Simulation summary

compound  case  theory  remark  σ_surf along the 3.31 Å cell vector (tension-positive convention) [N/m]  surface stress perpendicular to the 3.31 Å cell edge (tensile positive) [N/m]  absolute off-diagonal component of the surface stress tensor, with one axis along the 3.31 Å cell edge [N/m]
a free-standing (0001) film of 4 cation layers cut from layered hexagonal (P63/mmc) GaN  indexed on a 3.3 × 3.3 × 4.7 Å cell, bare  r2SCAN+rVV10  not checked against measurements  2.14  2.13  0.01